DFT results

PbHfF6 (space group Cmme) by r²SCAN + spin-orbit coupling → VB spin splitting 0.00 meV, linear-in-k valence-band spin-splitting parameter 0.00 eV Å, conduction-electron spin splitting 0.00 meV, spin-splitting coefficient α for conduction electrons 0.00 eV Å
Mn7O12 (space group Im-3) by r²SCAN+U → reflectivity at 450 nm 28 %, reflectivity at 550 nm 22 %, reflectivity at 633 nm 25 %, reflectivity at 650 nm 25 %
Ba6Ge2Br3Cl (space group C2/m) by r²SCAN+rVV10 → DOS at the Fermi level 0.15 per eV per atom
Li2AlBS4 (space group I-4) by DFT-r2SCAN → ΔEf -1.17 eV per atom
ScTi4Zn5 (space group P4/mmm) by DFT-r2SCAN → average QTAIM charge of Sc 1.42 e, average QTAIM charge of Ti 1.10 e, average QTAIM charge of Zn -1.16 e
La4Ag2GaAl (space group R-3m) by DFT-r2SCAN → interband contribution to ε2 at 0.5 eV 39, interband contribution to ε2 at 0.75 eV 65, interband contribution to ε2 at 1 eV 39, interband contribution to ε2 at 1.25 eV 27, interband contribution to ε2 at 1.5 eV 25, interband contribution to ε2 at 2 eV 19
Mg2Pd3Zn (space group Cmmm) by DFT-r2SCAN → average interband ε₂ between 800 and 2500 nm 21
La6AgZn3 (space group P21/m) by DFT-r2SCAN → electron occupation of the 5d subshell per lanthanum atom 2.5, mean energy of the filled lanthanum 5d states measured from the Fermi level -1.33 eV, electron occupation of the 4f subshell per lanthanum atom 0.1, mean energy of the filled lanthanum 4f states measured from the Fermi level -0.88 eV, electron occupation of the 4d subshell per silver atom 9.7, mean energy of the filled silver 4d states measured from the Fermi level -5.04 eV
RbSeF5 (space group Pnma) by r²SCAN shifted to the HSE06 gap → threshold energy for direct absorption of 1 per micrometer 6.41 eV, calculated excess of the optical onset over the energy gap 0.13 eV, threshold energy for direct absorption of 10 per micrometer 6.87 eV, direct contribution to the absorption coefficient at 589 nm 0.00 per μm, theoretical maximum power conversion efficiency of a 0.5 μm thick solar cell from direct absorption 0.0 %
LiNpCl6 (space group C2/m) by r²SCAN+rVV10 → effective mass of electrons at an angle of 3° to the crystallographic c axis 6.2 m_e, electron effective mass along b 46 m_e
EuNi2Cu3 (space group P6/mmm) by DFT-r2SCAN → plasma frequency 4.10 eV, root-mean-square Fermi velocity 3.02 ×10⁵ m/s, interconnect figure of merit ρλ 12.0 ×10⁻¹⁶ Ω m², ωp,min 3.83 eV, maximum plasma frequency 4.23 eV, product of resistivity and electron mean free path along the most favourable axis 11.2 ×10⁻¹⁶ Ω m²
ZrPd2Zn3 (space group P4mm) by DFT-r2SCAN → bulk resistivity times mean free path along the axis where the product is largest 19.0 ×10⁻¹⁶ Ω m², spin polarization of the current -7 %
BaYMg2Au4 (space group R-3m) by DFT-r2SCAN → average QTAIM charge of Ba 1.27 e, average QTAIM charge of Y 1.78 e, average QTAIM charge of Mg 1.53 e, average QTAIM charge of Au -1.52 e
HfTi3Pd12 (space group P4/mmm) by DFT-r2SCAN → absorption cross section per unit volume of a small sphere in water from 400 to 700 nm 8.0 μm²/μm³, absorption cross section per unit volume of a small sphere in water from 700 to 1350 nm 1.8 μm²/μm³
PbSe3 (space group Pnma) by DFT-HSE06 → calculated bandgap 0.33 eV
NiTi4(PO4)6 (space group R-3) by r²SCAN+U → atomic volume 12.4 Å3/atom